NiPtAg$_{4}$Cu$_{10}$ [Pm]
functional: SevenNet-l3i5 (machine-learned potential)
incompressibility: 137 GPa

Cr$_{2}$Pd$_{2}$AgAu$_{3}$ [Fmmm]
functional: SevenNet-l3i5 (machine-learned potential)
incompressibility: 134 GPa

Sc$_{2}$SbAsO$_{8}$ [P$\bar{1}$]
functional: SevenNet-l3i5 (machine-learned potential)
incompressibility: 170 GPa

NbCrPt$_{14}$ [P$\bar{1}$]
functional: MACE-MPA-0 (machine-learned potential)
incompressibility: 248 GPa

Sn$_{3}$P$_{2}$Se$_{6}$ [P$\bar{3}$]
functional: GGA-PBEsol
incompressibility: 38 GPa

Ag$_{2}$SnTe$_{3}$ [Cmc2$_{1}$]
functional: GGA-PBEsol
incompressibility: 44 GPa

NbVIr$_{6}$ [P$\bar{6}$m2]
functional: r²SCAN
incompressibility: 341 GPa

Z-phase TaCrN [P4/nmm]
functional: MACE-MPA-0 (machine-learned potential)
incompressibility: 268 GPa

Ba$_{2}$SrCaP$_{2}$O [Immm]
functional: r²SCAN
incompressibility: 52 GPa

Ni$_{3}$PdAu$_{3}$In$_{2}$ [Cm]
functional: r²SCAN
incompressibility: 157 GPa

BaHCl [P4/nmm]
functional: vdW-DF2
incompressibility: 34 GPa

Y6Cu4AgAu [I4/mmm]
functional: r²SCAN
incompressibility: 77 GPa

La$_{3}$FeGa$_{3}$Ge$_{2}$ [P$\bar{6}$2m]
functional: PET-OMat-S (machine-learned potential)
incompressibility: 65 GPa

HfTaMnAu9 [I4/mmm]
functional: PET-OMat-S (machine-learned potential)
incompressibility: 134 GPa

Ti$_{3}$CN$_{2}$ [Cmcm]
functional: GGA-PBEsol
incompressibility: 291 GPa

TiSiNbGe3 [C2]
functional: PET-OMat-S (machine-learned potential)
incompressibility: 130 GPa

BaMgAsH [P4/nmm]
functional: GGA-PBEsol
incompressibility: 39 GPa

Mg$_{6}$AuBi$_{2}$ [P$\bar{6}$2m]
functional: PET-OMat-S (machine-learned potential)
incompressibility: 45 GPa

Cu$_{2}$SiSSe$_{2}$ [Cmc2$_{1}$]
functional: GGA-PBEsol
incompressibility: 80 GPa

LaAuAl$_{3}$Ga$_{3}$ [P4mm]
functional: PET-OMAD-S (machine-learned potential)
incompressibility: 75 GPa

Ni3Fe5 [Cmmm]
functional: GGA-PBEsol
incompressibility: 170 GPa

Fe2Co [P-3m1]
functional: r²SCAN
incompressibility: 194 GPa

K2MgZrSe3S [Pm]
functional: PET-MAD-S 1.6 (machine-learned potential)
incompressibility: 44 GPa

ZrPd$_{2}$O$_{6}$ [P$\bar{3}$1m]
functional: GGA-PBEsol
incompressibility: 214 GPa